Simulation summary

[rev-vdW-DF2] AsPRh3 in I212121: DOS within ~0.2 eV of EF = 0.517 states/eV per atom
[HSE06] As6Ge3HgZn2 in C2: volume = 24 Å³/atom
[B1WC] La5LiS8 in I-4: theoretical direct gap Eg,dir = 2.842 eV
[r²SCAN] Sn2Ge5C in Cmm2, +1.6% biaxial strain in the (100) plane: volume = 23 Å³/atom
[SevenNet-0 (machine-learned potential)] ordered Hf0.5Zr1.5Pd in P4mm: c44 = 18.96 GPa, ν_VRH = 0.420, longitudinal acoustic velocity (polycrystalline average) = 4.139 km s⁻¹, shear sound speed (polycrystalline) = 1.540 km s⁻¹, Debye temperature from elastic constants = 191.3 K
[LDA] CdMg3O2S2 in C2: theoretical bandgap = 1.6 eV
[HISS] cubic boron monoarsenide, -3% [001] uniaxial strain: theoretical direct gap Eg,dir = 4.195 eV, strain-induced change in total energy = 10.93 meV/atom, uniaxial stress (tension positive) = -8.607 GPa [measured: unstrained BAs (F-43m): smallest direct gap 4.12 eV (298 K, ellipsometry)]
[MACE-MPA-0 (machine-learned potential)] Nb2S7Sr2 in Cmc21 (remark: doubtful: it relaxed to a cell whose proportions differ from the given one's by over 8%): ΔEf = -1.3 eV atom⁻¹